1. NiPtAu2Ag4 [Pm, no. 6], -3% (001) biaxial strain: DFT (r2SCAN) density of states within about 0.2 eV of the Fermi level 0.428 states/eV per atom, energy relative to the unstrained cell 25.96 meV/atom, mean in-plane stress, positive in tension -9.172 GPa
2. VNb5Sn2 [P-4m2, no. 115]: DFT (r2SCAN) density of states within about 0.2 eV of the Fermi level 1.410 states/eV per atom
3. Nb3VO10 [Pm, no. 6]: rev-vdW-DF2 (remark: doubtful) hole mass (harmonic mean over directions) 5.469 m_e
4. AsNO [I212121], on the lattice of PNO: DFT-LDA hole mass (harmonic mean over directions) 1.509 m_e, shear modulus (Hill average) 19.13 GPa, Young's modulus (Hill average) 52.54 GPa, Poisson's ratio (Hill average) 0.373, longitudinal speed of sound in a polycrystal 4.433 km/s
5. GeCu3O4 [Pc], on the lattice of SnCu3O4: PBEsol+DMFT largest lasting moment of a d shell in the paramagnet 0.012 μB, largest instantaneous moment of a d shell 0.260 μB, mass enhancement of the quasiparticles 1.000
6. ZrMo3 [Immm, no. 71], at the lattice parameters of TiMo3: DFT (PBEsol) density of states within about 0.2 eV of the Fermi level 0.566 states/eV per atom, mean Fermi velocity 6.851 10⁵ m/s
7. CrS2 [Pa-3, no. 205]: hybrid DFT (HSE06) magnetic moment 0.69 μB/atom
8. Pt4Ni3Ga [I4/mmm, no. 139]: DFT-LDA calculated band gap 0.00 eV
9. Au2Ag6Bi [Immm, no. 71]: r2SCAN+SOC (remark: doubtful: it includes the strain energy of another functional's geometry) formation energy 0.05 eV/atom
10. Hg2Cd6S7Se [P3m1, no. 156]: DFT (PBEsol) volume 25.4 Å³/atom
11. InN [P42/mnm, no. 136]: B3PW91 calculated smallest direct gap 1.133 eV [experimental value: InN (P63mc): band gap = 0.7 eV (approximate)]
12. NbB12 [Fm-3m, no. 225]: hybrid DFT (HSE06) calculated band gap 0.00 eV
13. Ni6In2Sn4BiSb [P1]: hybrid DFT (HSE06) (remark: doubtful: it includes the strain energy of another functional's geometry) formation energy -0.22 eV/atom
14. C10H12O8 [P-1, no. 2], 4.5 GPa: rVV10 (remark: doubtful) electron effective mass 3.66 m_e
15. SbCl3 [Ama2, no. 40]: rev-vdW-DF2 density 2.881 g/cm³, mean distance to the nearest neighbour 2.411 Å, lattice constant a 8.519 Å, lattice constant c 6.096 Å, mean distance from the Cl site to its first shell of neighbours 2.416 Å [experimental value: SbCl3 (Pnma): density = 3.14 g/cm³ (288 to 298 K)]
16. BaRhAsO6 [P-31c, no. 163]: vdW-DF-C09 largest spin moment on one atom 0.924 μB
17. MgPt4PdSb [P4/mmm, no. 123], +0.75% (001) biaxial strain: hybrid DFT (HSE06) density of states within about 0.2 eV of the Fermi level 0.259 states/eV per atom
18. Ga2TaSbO8 [Cmmm]: BLYP (remark: doubtful: it includes the strain energy of another functional's geometry) formation energy -1.84 eV/atom
19. TlNaCdS2 [P2/c]: hybrid DFT (HSE06) calculated smallest direct gap 2.299 eV
20. In3Al2N3As2 [Cm, no. 8]: DFT (PBEsol) density of states within about 0.2 eV of the Fermi level 0.082 states/eV per atom
21. MgZrZn [P4/nmm]: hybrid DFT (HSE06) density of states within about 0.2 eV of the Fermi level 0.484 states/eV per atom, Young's modulus (Hill average) 98.85 GPa, elastic constant C11 113.5 GPa, elastic constant C12 31.21 GPa, elastic constant C13 52.81 GPa, elastic constant C33 83.56 GPa
22. Cd3PdGa3Sn2 [P-62m], on the lattice of Mg3PdGa3Sn2: AM05 (remark: doubtful) density of states within about 0.2 eV of the Fermi level 0.434 states/eV per atom
23. Co2Ru4Ni6Cu3 [C2/m, no. 12], -0.75% [010] uniaxial strain: DFT (PBEsol) longest distance from Co to its first shell of neighbours 2.565 Å, mean transverse strain 0.234 %
24. Fe2Pd7 [P-62m, no. 189]: PET-OMat-S (machine-learned potential) formation energy -0.07 eV/atom
25. CaPdO3 [P63mc, no. 186], at the lattice parameters of CaNiO3: r2SCAN+rVV10 (remark: doubtful) hole mass (harmonic mean over directions) 2.140 m_e
26. Ga5B3N7Sb [P3m1]: hybrid DFT (HSE06) density of states within about 0.4 eV of the Fermi level 0.055 states/eV per atom
27. C18H14O2Se2 [P-1, no. 2], -1.5% (001) biaxial strain: AK13 calculated smallest direct gap 1.273 eV
28. Zn4HgS2Te3 [Cm, no. 8]: MACE-MPA-0 (machine-learned potential) shear modulus (Hill average) 20.31 GPa, Young's modulus (Hill average) 53.17 GPa, Poisson's ratio (Hill average) 0.309, longitudinal speed of sound in a polycrystal 3.620 km/s, transverse speed of sound in a polycrystal 1.903 km/s, elastic Debye temperature 211.4 K
29. keatite (SiO2) [P43212]: MVS electron effective mass 0.54 m_e [experimental value: SiO2 (amorphous): electron mass = 0.5 m_e (film, tunnelling effective mass, thermally grown thin oxide, Fowler-Nordheim tunnelling)]
30. HfZrGe2O8 [Cm, no. 8]: SevenNet-0 (machine-learned potential) formation energy -2.51 eV/atom
31. CdBiAsO5 [P-1, no. 2], +1.5% (001) biaxial strain: DFT (r2SCAN) longest distance from O to its first shell of neighbours 2.455 Å, strain normal to the (001) plane -0.897 %
32. Ru2CoSi [F-43m, no. 216], at the lattice parameters of Fe2CoSi: optB88-vdW calculated band gap 0.00 eV